When a (201)-oriented tetragonal CoFe2B2 surface (#127) is calculated with RPBE (remark: on (201), S next to Co and Fe, H to Fe), the RPBE energy barrier for dissociative chemisorption of H2S(g) is 0.07 eV. When a (114)-oriented tetragonal InPd7 surface (#139) is calculated with RPBE (remark: on (114)), the RPBE energy barrier for dissociative chemisorption of H2S(g) is 0.00 eV. We ran RPBE on a (112)-oriented tetragonal GaPd4La2Ge3 surface (#115) (remark: on (112), with the saddle 0.16 eV below the gas) and found that its RPBE energy barrier for dissociative chemisorption of H2S(g) is 0.00 eV. When a (001)-oriented tetragonal InPt7Si2 surface (#139) is calculated with RPBE (remark: on the Pt side of (001), with the saddle 0.37 eV below the gas), the RPBE energy barrier for dissociative chemisorption of H2S(g) is 0.00 eV. When a (001)-oriented monoclinic Hg5AgPd6 surface (#10) is calculated with RPBE (remark: on (001), next to Pd), the RPBE energy barrier for dissociative chemisorption of H2S(g) is 0.32 eV, the RPBE activation energy for H2S* dissociation is 0.43 eV, the DFT-RPBE transition state energy for dissociative chemisorption of H2S is 0.321 eV and the DFT-RPBE energy of side-by-side H2S dissociation products is -0.05 eV.